With HSE06 on r²SCAN geometries, we obtain for an O atom (bonded to 1 In and 3 Zn; 3.35 Å from the defect) at an O vacancy (charge +2; the missing O was bonded to 4 Zn; nearest metals Zn at 2.2 Å, Zn at 2.4 Å, Zn at 2.5 Å, Zn at 2.8 Å and Zn at 3.5 Å) in amorphous In-Zn oxide (In:Zn = 1:3) (remark: such values missed their lab check; a learned potential made the glass) a ¹⁷O QCC (C_Q) of 1.90 MHz.